Calculated properties

crystal & space group & functional & result \\
\hline
hexagonal GaO3Y(10-10) surface & P6_3cm & r²SCAN & surface formation energy 1.10 J m-2 \\
CsTe2Zr4 & Cmcm & rev-vdW-DF2 & crystal density 5.09 g/cc; decomposition energy (negative if stable) 102 meV/atom; D(EF) 1.28 per eV per atom \\
ScZr3C3 & Cm & r2SCAN+rVV10 & total magnetic moment per atom 0.00 μB/atom \\
Ba8Ga4HfO24Te2Ti & R-3m & HSE & theoretical electronic band gap 4.80 eV \\